Simulation summary

compound & symmetry & method & result \\
\hline
NiIr$_3$Si$_8$ & Pmmm, orthorhombic & MACE-MPA-0 (machine-learned potential) & Hill-averaged shear modulus G$_H$ 34.91 GPa; isotropic Young's modulus in the Voigt–Reuss–Hill (VRH) scheme 98.30 GPa; VRH Poisson's ratio 0.408; isotropic aggregate V$_P$ 5.337 km s⁻¹; aggregate shear-wave velocity V$_S$ 2.104 km s⁻¹; Θ$_D$ (elastic) 287.3 K \\
RuNi2Al6 & P-3m1 & PET-OMat-S (machine-learned potential) & Hill-averaged shear modulus G$_H$ 35.82 GPa; isotropic Young's modulus in the Voigt–Reuss–Hill (VRH) scheme 97.21 GPa; elastic tensor component C$_{11}$ 163.4 GPa; elastic tensor component C$_{12}$ 88.14 GPa; elastic tensor component C$_{13}$ 87.97 GPa; elastic tensor component C$_{33}$ 162.4 GPa \\
AlB$_5$P$_6$ & P$\bar{6}$m2, hexagonal & GFN1-xTB (tight binding) & Hill-averaged shear modulus G$_H$ 23.26 GPa; isotropic Young's modulus in the Voigt–Reuss–Hill (VRH) scheme 61.98 GPa; elastic tensor component C$_{11}$ 275.6 GPa; elastic tensor component C$_{12}$ 172.6 GPa; elastic tensor component C$_{13}$ 6.51 GPa; elastic tensor component C$_{33}$ 19.42 GPa \\
Zr$_2$NO & R$\bar{3}$m, rhombohedral & SevenNet-0 (machine-learned potential) & Hill-averaged shear modulus G$_H$ 48.28 GPa; isotropic Young's modulus in the Voigt–Reuss–Hill (VRH) scheme 134.2 GPa; elastic tensor component C$_{11}$ 278.2 GPa; elastic tensor component C$_{12}$ 170.7 GPa; elastic tensor component C$_{13}$ 176.6 GPa; elastic tensor component C$_{33}$ 228.5 GPa \\
MnCd$_2$MgS$_4$ & Pm, monoclinic & MACE-MPA-0 (machine-learned potential) & Hill-averaged shear modulus G$_H$ 14.77 GPa; isotropic Young's modulus in the Voigt–Reuss–Hill (VRH) scheme 40.58 GPa \\
NiCo$_2$RuSi$_8$ & R3m, rhombohedral & MACE-MPA-0 (machine-learned potential) & Hill-averaged shear modulus G$_H$ 40.71 GPa; isotropic Young's modulus in the Voigt–Reuss–Hill (VRH) scheme 113.2 GPa; elastic tensor component C$_{11}$ 230.5 GPa; elastic tensor component C$_{12}$ 138.2 GPa; elastic tensor component C$_{13}$ 138.5 GPa; elastic tensor component C$_{33}$ 261.0 GPa \\
Al$_5$CuPt$_2$IrCo & Pm, monoclinic & SevenNet-0 (machine-learned potential) & Hill-averaged shear modulus G$_H$ 15.96 GPa; isotropic Young's modulus in the Voigt–Reuss–Hill (VRH) scheme 46.25 GPa; VRH Poisson's ratio 0.449; isotropic aggregate V$_P$ 4.123 km s⁻¹; aggregate shear-wave velocity V$_S$ 1.252 km s⁻¹; Θ$_D$ (elastic) 177.5 K \\
InBNP & P3m1, trigonal & PET-MAD-S 1.6+D3(BJ) (machine-learned potential) & Hill-averaged shear modulus G$_H$ 56.10 GPa; isotropic Young's modulus in the Voigt–Reuss–Hill (VRH) scheme 148.4 GPa; elastic tensor component C$_{11}$ 252.0 GPa; elastic tensor component C$_{12}$ 74.47 GPa; elastic tensor component C$_{13}$ 61.24 GPa; elastic tensor component C$_{33}$ 367.5 GPa \\